Calculated properties

HSE06 predicts that an O vacancy with added NH near the a-HfO$_{2}$/a-InGa$_{3}$Zn$_{2}$O$_{8}$ interface (0.2 Å from interface 1 on the amorphous HfO$_{2}$ side) (remark: one site in one model; the passivant doesn't stay bonded at the defect; this method missed its lab check) has an isotropic HFCC (14N) of the atom with the largest spin population, charge state +3 of 34.1 MHz.

HSE06 gives O-deficient site (V_O) with added N close to the a-SiO$_{2}$/a-InGaZnO$_{4}$ interface (2.2 Å from interface 1 on the amorphous InGaZnO$_{4}$ side) (remark: one site in one model; this method missed its lab check) an isotropic HFCC (14N) of the atom with the largest spin population, charge state +3 of 19.8 MHz.